First-principles data

Calculations on CeNi5 in P6/mmm (at 12 GPa, started as Cccm) with r²SCAN (remark: doubtful: it includes the strain energy of another functional's geometry) yield a relative enthalpy ΔH vs. the P6/mmm polymorph of 0.200 meV atom⁻¹.

Calculations on WS3 in P4/nmm (at 4 GPa) with PBE (remark: doubtful: it includes the strain energy of another functional's geometry) yield a relative enthalpy ΔH vs. the P6/mmm polymorph of -9.93 meV atom⁻¹.

With AM05, we obtain for Ti in Fm-3m (at 2 GPa) (remark: doubtful: it includes the strain energy of another functional's geometry) a relative enthalpy ΔH vs. the P6/mmm polymorph of 73.61 meV atom⁻¹.